Simulation summary

[GGA-PBEsol] rhombohedral PbAl2ZrO6 (R32): electron effective mass = 1.30 m0
[MS2] AlB3N3Sb (Imm2): electron effective mass = 0.55 m0
[GGA-PBE] monoclinic SnGe5Se2Te4 (Cm) (remark: doubtful): electron effective mass = 0.29 m0
[r2SCAN+rVV10] Ge2Sb2STe4 (R3m): electron effective mass = 0.23 m0
[GGA-PBEsol] orthorhombic Hf3ZrO8 (Amm2), applied [010]–[100] shear of +2.25%: electron effective mass = 0.89 m0
[GGA-PBE] hexagonal WMo3Te8 (P-6m2): electron effective mass = 0.50 m0
[GGA-PBEsol] monoclinic InKH2O2 (C2) (remark: doubtful: the gap is so narrow that the bands may be inverted): electron effective mass = 0.04 m0
[GGA-PBEsol] Al3P2As (P3m1): electron effective mass = 0.35 m0
[r2SCAN meta-GGA] cubic MgPb2TeO6, +1.5% equibiaxial strain in (001), other strain components zero: electron effective mass = 0.48 m0
[mBJ] Pb2ZrTiO6 (P4/mmm) (remark: doubtful): electron effective mass = 0.99 m0
[GGA-PBEsol] trirutile MgTa2O6, uniaxially strained by +3.6% along [001] (remark: doubtful: the k-points may have missed a band edge, or a crossing of bands): electron effective mass = 1.28 m0
[GGA-PBEsol] trigonal Sn2HfS6 (P-3m1), -3% biaxial strain parallel to (0001): electron effective mass = 0.47 m0